First-principles data

Task: estimate the r2SCAN ΔSCF on r2SCAN+rVV10 geometries result for a Si atom (in C3H9OSi; bonded to O and 2 C, and to O of the surface) of the adsorbed product of the step O-H* + SiMe3(OMe) → O-SiMe2(OMe)* + CH4 on amorphous SiO2 surface with OH at an areal density of 4.1 nm⁻² (0.69 nm⁻² coverage) (remark: not checked against measurements; one small patch, and a learned potential made the glass; the surface is metastable, as it has a lower form; the product may have lower forms).
Answer: core-level Si 2p3/2 binding-energy shift (relative to Si bonded to O and 3 C in gaseous SiMe3(OMe)) 1.05 eV, initial-state part of the Si 2p3/2 shift (relative to Si bonded to O and 3 C in gaseous SiMe3(OMe)) 1.52 eV and final-state (screening) part of the Si 2p3/2 shift (relative to Si bonded to O and 3 C in gaseous SiMe3(OMe)) -0.47 eV

Task: estimate the LAK on r2SCAN geometries result for an O atom (bonded to 1 In, 1 Ga and 1 Zn; 2.42 Å from the defect) at an O vacancy holding two H (charge +2; as one H on metal and a hydroxyl; the missing O was bonded to 2 In, 1 Ga and 1 Zn; nearest metals Zn at 2.0 Å, Ga at 2.1 Å, In at 2.6 Å, In at 2.7 Å and Ga at 3.3 Å) in low-density a-InGaZnO4 (ρ = 4.75 g/cm³) (remark: such values missed their lab check; a learned potential made the glass).
Answer: ¹⁷O quadrupolar coupling constant C_Q 4.35 MHz

Task: estimate the r2SCAN on HSE06 geometries result for a B-for-Hf substitution in monoclinic HfO2 (P21/c, #14) (charge 0, spin 1/2, about C1 symmetry, nucleus: O with 3 Hf at 2.05 to 2.10 Å, 2.83 Å from the atom with the most spin) (remark: in a test radical the isotropic part was over 25% off the all-electron value).
Answer: ¹⁷O Fermi contact term -5.13 MHz and oxygen-17 anisotropic hyperfine constant b, defined by A∥ = a + 2b -3.27 MHz

Q: What does rev-vdW-DF2//r2SCAN+rVV10 give for the reaction [CH3S]* + HfCl4 → Cl* + [CH3S]HfCl3 at a full inhibitor layer of methanethiol (bound by MeSH → CH3S* + ½ H2; 6.3 per nm²) on clean Ru(0001) surface (lateral cell area: 1.57 nm²) (remark: not checked against measurements; the separated products may be too high)?
A: The reaction energy from the separated reactants to the separated products is 1.23 eV.